{"formula": "gas-phase ion-pair formation e⁻ + SnCl2(OMe) → SnCl2⁻ + OCH3⁺ (rearranged) + e⁻", "xc": "CCSD(T)//ωB97X-D3(BJ)", "remark": "not checked against measurements", "thermochemical threshold at 0 K [eV]": 6.91}
{"formula": "Al3Sc", "sg": "Pm-3m", "case": "O migration by the interstitial mechanism, under 1 bar each of H2O and H2, as if the solution stayed dilute and no compound formed", "xc": "r2SCAN + harmonic transition-state theory", "remark": "not checked against measurements; beyond the dilute limit, so only a formal value", "log10 permeability in atoms/(m·s) at 100 °C": 23.3, "log10 permeability in atoms/(m·s) at 400 °C": 22.1, "log10 permeability in atoms/(m·s) at 800 °C": 21.7}
{"formula": "clean Mo(110) surface", "case": "reaction Ru(EtCp)2 → Ru(EtCp)* + EtCp* (Ru(EtCp)2 = bis(ethylcyclopentadienyl)ruthenium) at a full inhibitor layer of ethanol (bound by EtOH → C2H5O* + ½ H2; 5.9 per nm²), less one molecule per cell,, cell footprint 1.54 nm², gas pressure set to 10 Pa", "xc": "transition-state theory on r2SCAN+rVV10", "remark": "not checked against measurements; a product has no bond to the surface, and might desorb; a spectator ligand has slipped on or left its metal; from a constrained structure, not a true saddle; the product can fall back, so it assumes a further step that takes 1 s; the reference layer relaxed to a lower form; the top may be a constrained point on the way into the layer; with estimated vibrations", "log10 of the site-normalised net rate (s⁻¹) at 150 °C, parallel reactions not considered": -19.4, "log10 of the site-normalised net rate (s⁻¹) at 250 °C, parallel reactions not considered": -18.1, "log10 of the site-normalised net rate (s⁻¹) at 350 °C, parallel reactions not considered": -17.5}
{"formula": "Ti-doped polar orthorhombic Hf₀.₅Zr₀.₅O₂ (Pca2₁) with Ti on 6.25% of cation sites", "case": "biaxially strained (-3%) (001) film, single Hf₁₅Zr₁₅Ti₂O₆₄ SQS, coherent polarization reversal by exchange of the polar and nonpolar spacer layers", "xc": "r2SCAN+rVV10", "remark": "this method missed its lab check; real films switch at far lower fields", "intrinsic coercive field from the maximum slope of the switching path, forward [MV/cm]": 16.9, "intrinsic Ec from the steepest slope of the path (backward) [MV/cm]": 17.2}
{"formula": "NbRh", "sg": "Pmma", "xc": "r2SCAN + SOC", "remark": "not checked against measurements; the lattice has imaginary phonons at 295 K in one or more functionals", "ballistic conductance per unit area across the (001) plane [×10¹⁵ S/m²]": 0.897, "ballistic conductance per unit area across the (100) plane [×10¹⁵ S/m²]": 0.681, "ballistic conductance per unit area across the (010) plane [×10¹⁵ S/m²]": 0.963, "ballistic conductance per unit area across the (110) plane [×10¹⁵ S/m²]": 0.970, "ballistic conductance per unit area across the (101) plane [×10¹⁵ S/m²]": 0.885, "ballistic conductance per unit area across the (011) plane [×10¹⁵ S/m²]": 1.02}
{"formula": "formation of CH₃* and O* from adsorbed CH₃O on (010)-oriented ScSi with Sc/Si surface termination (Miller indices for c < a < b)", "xc": "harmonic transition-state theory on rev-vdW-DF2", "remark": "this method missed its lab check on barriers", "log10(kf/s⁻¹) at 200 °C": -3.1, "log10(kf/s⁻¹) at 300 °C": -0.2, "log10(kf/s⁻¹) at 400 °C": 1.9}
{"formula": "AlN", "sg": "P6₃mc", "case": "ordered alloy with yttrium at a site fraction x = 1/6 on the aluminum sublattice, wurtzite phase, neutral Al₅YN₆ cell with P31m symmetry, under uniaxial tensile stress in the [0001] direction", "xc": "r2SCAN", "length of the most stretched Al–N bond at 12.5% tensile strain [Å]": 2.149, "length of the most stretched Al–N bond at 14.3% tensile strain [Å]": 2.258, "length of the most stretched Al–N bond at 15% tensile strain [Å]": 2.307, "length of the most stretched Al–N bond at 15.6% tensile strain [Å]": 2.358, "length of the most stretched Al–N bond at 16.2% tensile strain [Å]": 2.464}
{"formula": "β-Ga2O3", "sg": "C2/m", "case": "C on O's site next to Si on Ga's site, charge -1, on the O site with 4 Ga at 1.87 to 2.07 Å and the Ga site with 4 O at 1.84 to 1.87 Å, atom: Ga with 1 C at 1.95 Å and 5 O at 1.97 to 2.24 Å, 2.0 Å from the defect", "xc": "HSE06 ΔSCF on r2SCAN geometries", "remark": "such values missed their lab check, which had only other elements", "Ga 2p core-level shift relative to the same site in the perfect crystal [eV]": -1.22, "ΔEB(Ga 2p) relative to the perfect-crystal Ga site average [eV]": -1.27}
{"formula": "bixbyite In₂O₃", "case": "interstitial Au atom", "xc": "DD-RSH-CAM", "remark": "a lower state may be missing; spin-orbit coupling matters here, and is left out; less sure for a partly filled d or f shell; the carriers may be the host's own; a charge may not be stable; the host's gap may be too wide; this method missed its lab check", "E(3+/4+) - E_VBM [eV]": 1.14, "E_CBM - E(3+/4+) [eV]": 2.53}
{"formula": "Si substituting for Mo at the asymmetric 60° grain boundary (-9 3 4)/(-5 -1 20) in C11b MoSi2", "case": "1.66 antisites per square nanometer, most stable of the structures examined", "xc": "PBEsol + Landauer transport", "remark": "the same calculation in r2SCAN missed its lab check on pure metals' clean boundaries; includes any change in the boundary's own structure; sensitive to the cell, as the crystal has few channels", "additional specific resistance due to the solute [fΩ m²]": 29.4}
{"formula": "dissociative (e,2e) reaction of gas-phase PH₂F leading to neutral PH₂ and the F⁺ ion", "xc": "PBE0-D3(BJ)//ωB97X-D3(BJ)", "remark": "not checked against measurements", "thermochemical threshold at 0 K [eV]": 22.01}
{"formula": "ZnInGaO₄", "sg": "R3m", "case": "Ga-site Er, ordered model, q = 0, orientational average", "xc": "HSE06 (partly with r2SCAN force constants) + T-matrix and Boltzmann transport", "remark": "the same calculation in r2SCAN missed its lab check; the real, disordered material conducts heat much less well", "κph (T = 300 K, n_def = 1 × 10¹⁷ cm⁻³) [W/(m K)]": 25.4, "κ_lat(300 K) at a defect concentration of 1×10¹⁸ cm⁻³ [W/(m K)]": 25.3, "κph (T = 300 K, n_def = 1 × 10¹⁹ cm⁻³) [W/(m K)]": 24.6, "lattice thermal conductivity at 300 K for a defect concentration of 1 × 10²⁰ cm⁻³ [W/(m K)]": 20.7, "300 K lattice thermal conductivity at a defect density of 1E21 cm-3 [W/(m K)]": 12.6}
{"formula": "CsCl-type OsSi", "xc": "RPBE + Boltzmann transport", "remark": "the same calculation in r2SCAN missed its lab check", "resistivity due to electron-phonon scattering at 295 K [μΩ-cm]": 4.90, "resistivity due to electron-phonon scattering at 373 K [μΩ-cm]": 6.28, "resistivity due to electron-phonon scattering at 673 K [μΩ-cm]": 11.5}
{"formula": "gas-phase reaction Sn(SiH3)4 → Sn(SiH3)3 + SiH3", "xc": "a collision-limit estimate on CCSD(T)//PBE0-D3(BJ)", "remark": "not checked against measurements", "maximum possible log10 k∞ at 200 °C, k∞ in s⁻¹": -10.2, "maximum possible log10 k∞ at 300 °C, k∞ in s⁻¹": -5.1, "maximum possible log10 k∞ at 400 °C, k∞ in s⁻¹": -1.5}
{"formula": "OH-terminated amorphous Al₂O₃ (7.2 OH nm⁻²)", "case": "full inhibitor layer of 1-octanethiol (bound by OctSH + OH* → C8H17S* + H2O), lateral cell area 1.11 nm², 4.5 molecules per square nanometre", "xc": "r2SCAN+rVV10", "remark": "one patch of a glass that a learned potential made; the full layer is unfavourable at 200 °C and 100 Pa; the slab has a lower form", "slab highest occupied molecular orbital (HOMO) energy, E − E_vac [eV]": -5.04, "slab CBM vs. vacuum [eV]": -1.88}
{"formula": "gaseous Al(OiPr)3", "case": "name: triisopropoxoaluminium", "xc": "ωB97M-V without VV10//ωB97X-D3(BJ)", "permanent electric dipole moment [D]": 0.01}
{"formula": "nitrogen-on-oxygen substitutional defect in amorphous indium-gallium-zinc oxide (In:Ga:Zn molar ratio of 5:1:3)", "case": "O site, original bond lengths Zn–O 1.99 Å, In–O 2.08 Å, Zn–O 2.12 Å, In–O 2.19 Å", "xc": "DD-PBE0", "remark": "a learned potential made the glass; not checked against measurements, and a related check on crystals missed; a single hole may be bound too weakly; one site in one model; may include the glass's own relaxation", "E_CBM - E(0/+) [eV]": 0.74, "E_CBM - E(−/0) [eV]": 0.90, "E(0/+) - E_VBM [eV]": 2.13, "E(−/0) - E_VBM [eV]": 1.98}
{"formula": "Zr–N bond-breaking reaction of ZrF₃-NHZr(OH)₃ (a cluster representing an oxidized zirconium nitride surface) with F⁻ in water", "case": "3 additional explicit waters, etchant concentration 1 mol/L, via initial coordination of the entering group to the metal", "xc": "PBE0-D3(BJ)/SMD//B3LYP-D4", "remark": "this method missed its lab check; includes the metal's uptake of water; the metal may hold too few waters; forms with a further bridge, which can be much lower, were left out", "free energy of the pre-reaction complex with respect to the isolated reactants at 25 °C [kJ mol⁻¹]": -122.6, "free energy of the Zr–F bond-forming transition state TS1 relative to the isolated reactants at 25 °C [kJ mol⁻¹]": -102.8, "Gibbs free energy change from the separated reactants to the bond-intact intermediate bearing a new non-water ligand on the metal center at 25 °C [kJ mol⁻¹]": -174.1, "Gibbs free energy change ΔG on going from the separated reactants to the second TS (Zr–N scission) at 25 °C [kJ mol⁻¹]": -96.8, "relative Gibbs energy of the post-reaction complex (25 °C, separated reactants as zero) [kJ mol⁻¹]": -198.8}
{"formula": "O vacancy in an W(110)–a-Al₂O₃–W(110) sandwich containing 6.2 surplus O atoms per nm²", "case": "1.3 Å from the outermost electrode layer at interface 1, site with 1 Al + 3 W nearest neighbours, areal density 8.8×10¹³ cm⁻²", "xc": "LAK", "remark": "one site in one model; includes a wider rearrangement of the stack; not checked against measurements", "E^f at EF of the metal electrode, vs. O₂ molecules [eV]": 4.16, "ΔE(O at this site → O interstitial inside the metal electrode), negative if downhill [eV]": 4.95, "reaction energy for moving this site's oxygen atom to the nearer interface (negative = exothermic) [eV]": -0.14}
{"formula": "substrate-free ZrO₂ film 2 cation layers thick, cut parallel to the (100) plane of the cubic Fm-3m crystal", "case": "pristine surface, fixed symmetry", "xc": "r2SCAN on r2SCAN+rVV10 geometries", "remark": "not checked against measurements; keeps its phase only while its symmetry is held", "surface formation energy (mean of both faces) [J/m^2]": 2.84, "energy measured from that of the bulk P21/c monoclinic structure [meV per cation]": 2453.7, "abs(E_vac(top face) − E_vac(bottom face)) [eV]": 0.00}
{"formula": "a Si dangling bond (backed by three Si) near the interface of SiO2 on Si0.75Ge0.25(001) strained to Si", "case": "0.8 Å into the Si0.75Ge0.25 from interface 2, total charge 0, reaction: Si• + HF → Si-F + H", "xc": "RPBE", "remark": "one path at one site in one model; the released atom ends up bonded, not free; not checked against measurements", "relative energy of the initial state (zero: separated neutral dangling bond and HF gas molecule) [eV]": 0.38, "apparent activation energy relative to the separated neutral dangling bond and gas-phase HF [eV]": 1.29, "reaction energy from isolated reactants to isolated products [eV]": 0.73}
{"formula": "Rh", "sg": "Fm-3m", "case": "freestanding 0.67 nm thick membrane with (110) surface orientation, made, 5 atomic layers thick, [001] transport direction, T = 300 K", "xc": "PBEsol + non-self-consistent spin-orbit coupling on rescaled r2SCAN geometries", "remark": "not checked against measurements; functionals differ widely on its moments", "ballistic conductance per unit width G/W [G₀/nm]": 12.2, "ballistic conductance per unit cross-sectional area [×10¹⁵ S/m²]": 1.41, "bulk-normalized ballistic conductance per area": 0.601, "σ/σ_bulk (same constant τ)": 0.295}
{"formula": "CuAl2", "sg": "I4/mcm", "case": "free-standing 0.6 nm diameter [100] nanowire, 12 atoms per repeat, as Al8Cu4, 300 K, current along the wire, by projection on atomic spheres", "xc": "r2SCAN", "remark": "partly reconstructed from the ideal cut", "ballistic conductance fraction at undercoordinated sites [%]": 88.0}
{"formula": "fluorosilicate glass (SiOF) with 7% F (modelled as Si36F8O68)", "case": "one He atom, at one cell's lowest site, centred 3.01 Å from the nearest atom of the undisturbed glass, closest contact He to F 3.01 Å, at rest", "xc": "r2SCAN+rVV10", "remark": "the glass is a bond-switching model", "ω_harm of the guest (highest mode, fixed host) [1/cm]": 90}